{"formula": "BaSr2Ti3O9", "sg": "Cmmm", "case": "+1% biaxial strain in the (001) plane", "xc": "rigid-ion Morse (force field)", "energy relative to the unstrained cell [meV/atom]": 1.762, "mean in-plane stress, positive in tension [GPa]": 2.267}
{"formula": "orthorhombic ordered Sn₀.₁₂₅Si₀.₃₇₅Ge₀.₅", "sg": "No. 38", "case": "-3% biaxial strain in the (010) plane, other dimensions held", "xc": "PBE", "energy relative to the unstrained cell [meV/atom]": 22.39, "mean in-plane stress, positive in tension [GPa]": -5.390}
{"formula": "olivine-type CdLiPO₄", "case": "-2.25% uniaxial strain along [100], other dimensions held", "xc": "PET-OMAD-S (machine-learned potential)", "energy relative to the unstrained cell [meV/atom]": 2.051, "uniaxial stress, positive in tension [GPa]": -2.583}
{"formula": "tetragonal ordered K₀.₅Na₀.₅H", "sg": "No. 123", "case": "+3% shear strain between [110] and [001]", "xc": "LDA", "energy relative to the unstrained cell [meV/atom]": 0.695, "shear stress [GPa]": 0.434}
{"formula": "delafossite InCuO₂", "case": "+2.25% biaxial strain in the (0001) plane", "xc": "r2SCAN", "energy relative to the unstrained cell [meV/atom]": 8.452, "mean in-plane stress, positive in tension [GPa]": 4.244}
{"formula": "rhombohedral GaIn₂ScO₆", "sg": "No. 146", "case": "+2% biaxial strain in the (0001) plane", "xc": "MACE-MPA-0 (machine-learned potential)", "energy relative to the unstrained cell [meV/atom]": 9.551, "mean in-plane stress, positive in tension [GPa]": 6.253}
{"formula": "orthorhombic NiGe", "sg": "No. 62", "case": "+1% biaxial strain in the (001) plane", "xc": "SevenNet-0 (machine-learned potential)", "energy relative to the unstrained cell [meV/atom]": 0.939, "mean in-plane stress, positive in tension [GPa]": 1.177}
{"formula": "monoclinic ordered In₀.₂₅Ga₀.₂₅Al₀.₅N", "sg": "No. 8", "case": "+1.5% uniaxial strain along [001]", "xc": "PBE+D4", "energy relative to the unstrained cell [meV/atom]": 2.239, "uniaxial stress, positive in tension [GPa]": 3.874}